Computed values

r2SCAN+rVV10 predicts that sodium tantalate (Imma, no. 74) has a mean electron effective mass of 0.52 m_e.
r²SCAN gives gold(I) chloride (I4_1/amd, no. 141) a mean electron effective mass of 0.20 m_e.
r2SCAN+rVV10 predicts that Cd2AsI (I-42d, no. 122) has a mean electron effective mass of 0.12 m_e.
r²SCAN predicts that CuAlSn2P4 (I-42m) has a mean electron effective mass of 0.19 m_e.